Calculated properties

Within VASP (HSE06 single points, Freysoldt), fourfold vacancy beside Sr in HfO2 at Δμ(O) = −3 eV is found to have a thermodynamic trap depth for the first electron of 1.81 eV, an E_rel (first electron) of 1.20 eV and an effective U of 0.627 eV.